Computed values

| Compound | Space group | Case | Functional | Remark | Volume [Å³ per atom] |
|---|---|---|---|---|---|
| lanthanum palladium platinum silicide (La4PdPt3Si4) | C2, no. 5 | +2% (001) biaxial strain | PBEsol | - | 22.0 |
| Ta-Ni-Co compound TaNiCo4 | F-43m, no. 216 | - | PBEsol | - | 11.5 |
| Zn2OS | Pmmn, no. 59 | - | PBEsol | - | 13.3 |
| Sr-Mg-Hg compound SrMg2Hg6 | Immm, no. 71 | - | PET-OMAD-S (machine-learned potential) | doubtful: it relaxed to a cell whose proportions differ from the given one's by over 8% | 23.6 |
| ordered Cd0.2Hg0.4Zn0.4Te | R3m, no. 160 | - | PBEsol | - | 31.8 |
| W-Co-Rh compound WCo2Rh | I4/mmm, no. 139 | at a pressure of 5 GPa | PBEsol | - | 12.1 |
| Pt-Ag-Cu-Al compound PtAgCuAl | Pmmm, no. 47 | - | LDA | - | 13.8 |
| Mo-Al compound Mo6Al7 | R-3m, no. 166 | +1% strain applied along the [0001] axis | r2SCAN | - | 14.9 |